DFT results

We ran RPBE//rev-vdW-DF2 on CNHC(a) → CNC(a) + H(a) on the Ni(111) facet (remark: not checked against measurements) and found that its reaction energy (each species adsorbed separately) is -0.13 eV.
We ran optB88-vdW//rev-vdW-DF2 on Ta(CH3OH)(CH3O)N* → Ta(CH3O)N* + CH3OH* on the N-terminated ε-TaN(10-11) surface (remark: this method puts whole depositions too far uphill) and found that its reaction energy (each species adsorbed separately) is -0.02 eV.
When the reaction C2* → 2 C* on Si-terminated TaSi2(10-12) is calculated with r2SCAN+rVV10//rev-vdW-DF2 (remark: not checked against measurements; the surface itself rearranges), the reaction energy (each species adsorbed separately) is 0.42 eV.
When surface decomposition of SiBr2I2* to SiBrI2* + Br* on the Si termination of tetragonal-phase MoSi2(112) is calculated with RPBE//rev-vdW-DF2 (remark: not checked against measurements; an adsorbate has partly split), the reaction energy (each species adsorbed separately) is -0.70 eV.